{"compound": "C₅H₆O₂S₃Se", "space_group": "No. 14", "method": "r²SCAN+rVV10", "hole effective mass along the b axis [m₀]": 9.9, "hole effective mass along the c axis [m₀]": 43}
{"compound": "Cm2O2(CO3)", "space_group": "Cmcm", "method": "DFT (r2SCAN)", "hole effective mass along the b axis [m₀]": 9.3, "hole effective mass along the c axis [m₀]": 11, "hole effective mass along the a axis [m₀]": 16}
{"compound": "Li₃FeVP₄O₁₄", "space_group": "No. 1", "method": "r²SCAN+U", "hole effective mass along the a axis [m₀]": 25}
{"compound": "Ag₂SHCl", "space_group": "No. 99", "method": "r²SCAN+rVV10", "basal-plane hole effective mass [m₀]": 0.76, "hole effective mass along the c axis [m₀]": 1.7}
{"compound": "CsNaN₂O₆", "space_group": "No. 15", "method": "DFT (r2SCAN)", "m*h (∥ [101]) [m₀]": 16}
{"compound": "C₃H₃CsN₂O₃S", "space_group": "No. 14", "method": "r²SCAN+rVV10", "hole effective mass along the b axis [m₀]": 35}
{"compound": "thallium tin vanadium fluoride TlSnVF₆", "space_group": "No. 1", "method": "r²SCAN+U", "m*h (6° off [011̄]) [m₀]": 6.3, "m*h (3° off [011]) [m₀]": 19}
{"compound": "Ba7SiO4(BO3)3Br", "space_group": "P63mc", "method": "DFT (r2SCAN)", "hole effective mass along the c axis [m₀]": 4.5}
{"compound": "barium chromium plutonium oxide Ba₃Cr₂PuO₉", "space_group": "No. 164", "method": "r²SCAN+U", "basal-plane hole effective mass [m₀]": 3.7, "hole effective mass along the c axis [m₀]": 5.6}
{"compound": "Al₂AgTe₃I", "space_group": "No. 8", "method": "r²SCAN+rVV10", "hole effective mass along the b axis [m₀]": 0.27, "mh at 7° to [001] [m₀]": 1.5, "hole mass 7° off the bc-plane normal [m₀]": 9.7}
{"compound": "potassium chromium sulfide K₃Cr₁₁S₁₈", "space_group": "No. 12", "method": "DFT (r2SCAN)", "hole effective mass along the b axis [m₀]": 3.5, "hole effective mass along the c axis [m₀]": 29}
{"compound": "CoCsIO₆", "space_group": "No. 149", "method": "DFT (r2SCAN)", "basal-plane hole effective mass [m₀]": 12}